Crystal & Space group & Functional & Remark & Top optical phonon [cm⁻¹] \\
\hline
CaCrP$_{2}$O$_{7}$ & #2 & r²SCAN+U & without LO-TO splitting & 1173 \\
La5Sn3C & P63/mcm & DFT-r2SCAN & has imaginary modes; without LO-TO splitting & 438 \\
Mg$_{5}$Al$_{7}$O$_{16}$ & #10 & DFT-r2SCAN & without LO-TO splitting & 753 \\
AgZn$_{2}$AlTe$_{4}$ & #121 & r²SCAN+rVV10 & without LO-TO splitting & 317 \\
Cs$_{6}$PbS$_{4}$ & #186 & r²SCAN+rVV10 & without LO-TO splitting & 233 \\
C15 LaNi$_{2}$ & - & DFT-r2SCAN & without LO-TO splitting & 214 \\
Sr$_{2}$CuO$_{2}$Br & #166 & DFT-r2SCAN & without LO-TO splitting & 646 \\
TaRu3 & P63/mmc & DFT-r2SCAN & has imaginary modes; without LO-TO splitting & 231 \\
RhPSe & #198 & DFT-r2SCAN & without LO-TO splitting & 395 \\
MgZr4N5 & I4/m & DFT-r2SCAN & without LO-TO splitting & 545 \\
Cs2KRh(CN)6 & P21/c & DFT-r2SCAN & without LO-TO splitting & 2221 \\
BiCuSCl$_{2}$ & #63 & DFT-r2SCAN & has imaginary modes; without LO-TO splitting & 315 \\
Ba2LaInO5 & Cmc21 & DFT-r2SCAN & without LO-TO splitting & 541 \\
Sm$_{3}$BeCrS$_{7}$ & #173 & DFT-r2SCAN & without LO-TO splitting & 535 \\
ZnScInS$_{3}$ & #63 & DFT-r2SCAN & has imaginary modes; without LO-TO splitting & 344 \\
NbSb$_{3}$(PO$_{4}$)$_{6}$ & #146 & DFT-r2SCAN & without LO-TO splitting & 1241 \\
LaCrSbO$_{6}$ & #9 & r²SCAN+U & without LO-TO splitting & 727 \\
CaB$_{4}$S$_{7}$ & #31 & DFT-r2SCAN & without LO-TO splitting & 780 \\
BaC$_{2}$S$_{2}$O$_{6}$F$_{6}$ (barium triflate) & #15 & r²SCAN+rVV10 & without LO-TO splitting & 1327 \\
CaVF$_{4}$ & #15 & r²SCAN+U & without LO-TO splitting & 517 \\
α-lithium aluminate & - & DFT-r2SCAN & without LO-TO splitting & 733 \\
BaLu2O4 & Pnma & DFT-r2SCAN & without LO-TO splitting & 581 \\
K3Ce(PO4)2 & P21/m & r²SCAN+U & has imaginary modes; without LO-TO splitting & 1105 \\
monoclinic CoC$_{2}$O$_{4}$·2H$_{2}$O & - & r²SCAN+U+rVV10 & without LO-TO splitting & 3488 \\
scheelite-type potassium perruthenate & - & DFT-r2SCAN & without LO-TO splitting & 906 \\
CoNi$_{7}$ & #225 & DFT-r2SCAN & without LO-TO splitting & 305 \\
ordered Mg$_{0.5}$Zn$_{0.5}$S & #115 & DFT-r2SCAN & without LO-TO splitting & 351 \\
BaTiSiO$_{5}$ & #15 & DFT-r2SCAN & has imaginary modes; without LO-TO splitting & 931 \\
ZnP4 & P41212 & DFT-r2SCAN & has imaginary modes; without LO-TO splitting & 478 \\
CdC$_{10}$N$_{2}$H$_{8}$Br$_{2}$ & #65 & r²SCAN+rVV10 & has imaginary modes; without LO-TO splitting & 3204 \\
Ni$_{2}$GaS$_{3}$ & #9 & r²SCAN+U & without LO-TO splitting & 375 \\
ilmenite-type manganese metagermanate & #148 & r²SCAN+U & without LO-TO splitting & 699 \\